{"compound": "GaYI2Cl2", "space_group": "P-1, #2", "method": "r²SCAN+rVV10", "bulk modulus [GPa]": 13}
{"compound": "PtPdTa8", "space_group": "P-1, #2", "method": "PET-MAD-S 1.6 (machine-learned potential)", "bulk modulus [GPa]": 174}
{"compound": "Al3CoRhRu", "space_group": "P3m1, #156", "method": "MACE-MPA-0 (machine-learned potential)", "bulk modulus [GPa]": 198}
{"compound": "Cu2CoZr", "space_group": "Fmmm, #69", "method": "r2SCAN meta-GGA", "bulk modulus [GPa]": 164}
{"compound": "Sc4NS", "space_group": "C2/m, #12", "method": "DFT (PBEsol)", "bulk modulus [GPa]": 83}
{"compound": "AgZnMgF5", "space_group": "Cmc21, #36", "method": "DFT (PBEsol)", "bulk modulus [GPa]": 74}
{"compound": "Bi3SbTe6", "space_group": "P21/m", "method": "DFT (PBEsol)", "bulk modulus [GPa]": 28}
{"compound": "Pd2CoFe2Ni2", "space_group": "Pm, #6", "method": "SevenNet-l3i5 (machine-learned potential)", "bulk modulus [GPa]": 186}
{"compound": "In2Ba2O5", "space_group": "C2/m, #12", "method": "MACE-MPA-0 (machine-learned potential)", "bulk modulus [GPa]": 68}
{"compound": "Al4NiPtCu2", "space_group": "P4/mmm, #123", "method": "r2SCAN meta-GGA", "bulk modulus [GPa]": 165}
{"compound": "Zn4Au3Ba2Ge", "space_group": "P-4m2, #115", "method": "HSE06 hybrid DFT", "bulk modulus [GPa]": 58}
{"compound": "TiZr2N", "space_group": "P63/mmc, #194", "method": "DFT (PBEsol)", "bulk modulus [GPa]": 141}
{"compound": "Ca2Ge3O8", "space_group": "C2/m, #12", "method": "rigid-ion Morse (force field)", "bulk modulus [GPa]": 149}
{"compound": "CuCdAlS3", "space_group": "Cm", "method": "PET-OMAD-S (machine-learned potential)", "bulk modulus [GPa]": 75}
{"compound": "Cu2AgPt", "space_group": "P4/mmm, #123", "method": "EAM (force field)", "remark": "doubtful: it relaxed to a cell whose proportions differ from the given one's by over 8%", "bulk modulus [GPa]": 132}
{"compound": "Pd7Ti", "space_group": "I4/mmm, #139", "method": "DFT (PBEsol)", "bulk modulus [GPa]": 203}